Q: What does PET-OMat-S (machine-learned potential) give for Y6Pt3AlGa2 (C2)?
A: The elastic Debye temperature is 200.4 K.

Task: estimate the HSE06 hybrid DFT result for tetragonal ZrRh2Ga (I4/mmm, no. 139).
Answer: elastic Debye temperature 382.7 K

Task: estimate the HSE06 hybrid DFT result for Sc4AsSe3 (Cmmm).
Answer: elastic Debye temperature 387.1 K

Task: estimate the N12 result for trigonal TiSiC2 (P3m1, no. 156).
Answer: elastic Debye temperature 680.3 K